Si(111) with a monolayer of H (one on each outermost Si atom), etch step (*Si)SiH2(OH) + HCl(g) → *SiH + SiH2Cl(OH)(g) (HCl breaking the last Si-Si back bond), periodic slab with a lateral area of 1.15 nm² by transition-state theory on HSE06-D3(BJ)//r²SCAN+rVV10 with a CCSD(T) cluster correction (remark: r2SCAN+rVV10 missed its lab check on barriers) => log10 reaction rate (s⁻¹ per free site, from gas, 1 Torr, 25 °C) -21.4, log10 reaction rate (s⁻¹ per free site, from gas, 1 Torr, 250 °C) -11.3, log10 reaction rate (s⁻¹ per free site, from gas, 1 Torr, 600 °C) -5.8, log10 of the rate constant in s⁻¹ for reaction from the adsorbed state at 25 °C -16.1, log10 of the rate constant in s⁻¹ for reaction from the adsorbed state at 250 °C -4.2, log10 of the rate constant in s⁻¹ for reaction from the adsorbed state at 600 °C 2.1